First-principles data

At the r2SCAN and r2SCAN+rVV10 level, Sr2ZnAsP (Cmc2_1) (remark: signs depend on the cell's orientation) shows an electronic contribution to the Pockels coefficient r42 of -0.47 pm/V, an electronic contribution to the Pockels coefficient r13 of 0.19 pm/V, an electronic contribution to the Pockels coefficient r23 of -0.49 pm/V, an electronic contribution to the Pockels coefficient r51 of 0.19 pm/V and an electronic contribution to the Pockels coefficient r33 of 1.15 pm/V.

According to DFT-r2SCAN, Na4MgSi2Se6 (C2) (remark: signs depend on the cell's orientation) has an electronic contribution to the Pockels coefficient r22 of 0.49 pm/V, an electronic contribution to the Pockels coefficient r61 of -0.02 pm/V, an electronic contribution to the Pockels coefficient r32 of -0.31 pm/V, an electronic contribution to the Pockels coefficient r41 of -0.02 pm/V, an electronic contribution to the Pockels coefficient r52 of -0.03 pm/V and an electronic contribution to the Pockels coefficient r43 of -0.28 pm/V.